Computed values

- HfTe (space group P-6m2): LDA (remark: without LO-TO splitting) top zone-centre optical mode 191 cm^-1
- HfSSe (space group P2/m), (100) plane strained biaxially by +2.25%: PET-OMat-S+D3(BJ) (machine-learned potential) (remark: without LO-TO splitting) top zone-centre optical mode 305 cm^-1
- HgPbSTe (space group R3m): PBE (remark: without LO-TO splitting) top zone-centre optical mode 175 cm^-1
- As2Pd2Sr (space group I4/mmm), at p = 4 GPa: PET-MAD-S 1.6 (machine-learned potential) (remark: without LO-TO splitting) top zone-centre optical mode 223 cm^-1
- Co3Fe2Pd3 (space group P-4m2): EAM (force field) (remark: without LO-TO splitting) top zone-centre optical mode 259 cm^-1
- PbSi5C6 (space group P3m1): PET-OMAD-S+D3(BJ) (machine-learned potential) (remark: without LO-TO splitting) top zone-centre optical mode 915 cm^-1
- AcH2 (space group Fm-3m), -0.75% strain applied along the [111] axis: PBEsol (remark: without LO-TO splitting) top zone-centre optical mode 955 cm^-1
- Bi2CaMg2 (space group P-3m1), -4.5% strain applied along the [11-20] axis: SevenNet-0 (machine-learned potential) (remark: without LO-TO splitting) top zone-centre optical mode 193 cm^-1